[r2SCAN+rVV10] ZrRuI6 (No. 157): m_e* in the ab plane = 2.4 m₀, effective mass of electrons along the crystallographic c axis = 1.1 m₀
[r2SCAN+rVV10] K2LiCaBr5 (No. 36): electron m* (∥ a) = 0.45 m₀, effective mass of electrons along the crystallographic c axis = 1.0 m₀, electron effective mass along the b axis = 12 m₀
[DFT-r2SCAN] PbZn4SiTeO10 (No. 62): electron m* (∥ a) = 0.61 m₀, effective mass of electrons along the crystallographic c axis = 0.66 m₀
[r2SCAN+U] CaCrAs2O7 (No. 14): electron effective mass along an axis tilted 2 degrees from [101] = 0.52 m₀, electron effective mass along an axis tilted 12 degrees from [10−1] = 0.53 m₀, electron effective mass along the b axis = 0.56 m₀
[DFT-r2SCAN] AgMgF3 (Pnma): effective mass of electrons along the crystallographic c axis = 0.48 m₀, electron m* (∥ a) = 0.50 m₀, electron effective mass along the b axis = 0.50 m₀
[r2SCAN+rVV10] Tl3YU2Se6 (No. 12): electron effective mass along the b axis = 0.63 m₀, electron effective mass along a direction 2° from [100] = 0.74 m₀, m_e* at 2° from the ab-plane normal = 4.1 m₀
[DFT-r2SCAN] TbCu(SO4)(OH)3 (No. 62): electron effective mass along the b axis = 9.9 m₀, effective mass of electrons along the crystallographic c axis = 34 m₀
[r2SCAN+rVV10] Ag3VSe2S2 (Cmm2): electron effective mass along the b axis = 5.0 m₀, electron m* (∥ a) = 5.4 m₀, effective mass of electrons along the crystallographic c axis = 6.0 m₀
[DFT-r2SCAN] Sc2O2Se (No. 194): m_e* in the ab plane = 0.70 m₀, effective mass of electrons along the crystallographic c axis = 1.1 m₀
[r2SCAN+U] Sr2LuCrO6 (No. 12): electron effective mass m* parallel to the reciprocal axis a* = 0.96 m₀, effective mass of electrons along the crystallographic c axis = 2.1 m₀, electron effective mass along the b axis = 2.2 m₀
[r2SCAN+rVV10] Nb3TeBr4Cl3 (No. 156): m_e* in the ab plane = 6.4 m₀, effective mass of electrons along the crystallographic c axis = 1.4 m₀
[r2SCAN+U] Magnéli phase Ti7O13: m_e* at 7° from the (010) plane normal = 1.4 m₀, electron effective mass along a direction 6° from [100] = 4.9 m₀, m_e* at 2° from the ab-plane normal = 21 m₀
[r2SCAN+U] K2Mn3F8 (C2/m): m_e* at 4° from the (100) plane normal = 0.63 m₀, electron effective mass perpendicular to that direction = 0.56 m₀
[r2SCAN+U] MgNiNpO6 (No. 15): electron effective mass along the b axis = 16 m₀, electron m* (∥ a) = 26 m₀
[r2SCAN+rVV10] C11H9ClO4 (No. 4): electron m* (∥ a) = 3.1 m₀, effective mass of electrons along the ab-plane normal = 22 m₀, electron effective mass along the b axis = 42 m₀
[DFT-r2SCAN] Sr4Nb2O9 (P63/m): m_e* in the ab plane = 3.0 m₀, effective mass of electrons along the crystallographic c axis = 4.4 m₀
[r2SCAN+rVV10] C4H6AgN3 (No. 33): effective mass of electrons along the crystallographic c axis = 0.79 m₀, electron effective mass along the b axis = 0.93 m₀, electron m* (∥ a) = 8.8 m₀
[r2SCAN+rVV10] Cs2Ac2NpS6 (C2/m): electron effective mass along the b axis = 5.2 m₀, electron effective mass along a direction 3° from [100] = 7.3 m₀
[DFT-r2SCAN] TlInMo2O8 (No. 62): electron effective mass along the b axis = 1.6 m₀, electron m* (∥ a) = 9.4 m₀, effective mass of electrons along the crystallographic c axis = 22 m₀
[DFT-r2SCAN] Cs2RbNdF6 (No. 14): m_e* at 7° from the ab-plane normal = 0.49 m₀, electron effective mass along the b axis = 0.50 m₀, electron effective mass along a direction 7° from [100] = 0.51 m₀
[DFT-r2SCAN] Y2O2(CO3) (No. 40): electron effective mass along the b axis = 0.87 m₀, effective mass of electrons along the crystallographic c axis = 0.89 m₀, electron m* (∥ a) = 2.6 m₀
[r2SCAN+rVV10] ErTmAg2S4 (No. 10): electron m* (∥ a) = 0.83 m₀, electron effective mass along the b axis = 0.83 m₀, effective mass of electrons along the ab-plane normal = 4.1 m₀
[r2SCAN+rVV10] TiTeO3F2 (P21/m): electron effective mass along the b axis = 1.6 m₀
[r2SCAN+rVV10] BaCdCl4 (No. 125): m_e* in the ab plane = 0.63 m₀, effective mass of electrons along the crystallographic c axis = 0.43 m₀